First-principles data

Formula, System, Functional, Remark, E_abs(C) relative to gas-phase CH4 minus 2 H2 (negative = energetically favorable) [eV], Relative energy vs. surface C [eV]
interstitial C in the Ti(0001) subsurface, "1.9 × 10¹⁴ C atoms/cm², most stable position in the 2.15–4.3 Å depth range", r²SCAN+rVV10 on rescaled rev-vdW-DF2 geometries, "the same calculation in rev-vdW-DF2 missed its lab check on pure metals; magnetic, but relaxed without spin", -0.83, -1.16